Na2HgSiSe4 (I-42m) | r²SCAN | mean clamped-ion dielectric constant: 5.461 | n_avg (long-wavelength limit, mean over directions): 2.337
Ta2CoIr3 (R-3m) | AM05 | N(E) within ~0.2 eV of E_F: 1.282 states/eV per atom